Simulation summary

r2SCAN gives Ge2 La1 Ni1 Rh1 in No. 119 a states at the Fermi level per eV per atom of its element (La 5d) of 0.66, a states at the Fermi level per eV per atom of its element (La 4f) of 0.075, a states at the Fermi level per eV per atom of its element (Ni 3d) of 0.48, a states at the Fermi level per eV per atom of its element (Rh 4d) of 0.54, a states at the Fermi level per eV per atom of its element (Ge 4s) of 0.037 and a states at the Fermi level per eV per atom of its element (Ge 4p) of 0.30.
r2SCAN gives Au2Zn2Bi in I4/mmm a states at the Fermi level per eV per atom of its element (Au 5d) of 0.076, a states at the Fermi level per eV per atom of its element (Zn 3d) of 0.006, a states at the Fermi level per eV per atom of its element (Bi 6s) of 0.013 and a states at the Fermi level per eV per atom of its element (Bi 6p) of 0.81.
r2SCAN predicts that Ti4O in Pmmm has a states at the Fermi level per eV per atom of its element (Ti 3d) of 0.75 and a states at the Fermi level per eV per atom of its element (O 2p) of 0.037.
r2SCAN gives Ga1 Mg6 Pd2 in No. 71 a states at the Fermi level per eV per atom of its element (Pd 4d) of 0.11, a states at the Fermi level per eV per atom of its element (Ga 4s) of 0.050 and a states at the Fermi level per eV per atom of its element (Ga 4p) of 0.49.